Simulation summary

Crystal, Space group, Case, Method, Result
hexagonal CaMg2, P6_3/mmc, -, r2SCAN, relative change in cell parameter a (%) for a relative volume change of 1% 0.33; percentage change in lattice constant c for a volume change of 1% 0.33
monoclinic PdN2F2, C2/m, -, r2SCAN and r2SCAN+rVV10, high-frequency dielectric constant 2.66; ionic dielectric constant ε_ion 0.65; refraction index 1.63; birefringence 0.251; reflectivity below the band gap 0.057; optical polarizability 6.72 Å³ per formula unit
orthorhombic AgScHfS4, Imma, -, HSE06+SOC, Seebeck coefficient α at 900 K without doping -140 μV K⁻¹
orthorhombic tungsten difluoride dioxide (WO2F2), Cmcm, absolute temperature 600 K, r2SCAN+rVV10, κ_lat (a axis) 4.9 W/mK; b-direction phonon thermal conductivity k_ph 4.8 W/mK; κ_L along c 0.99 W/mK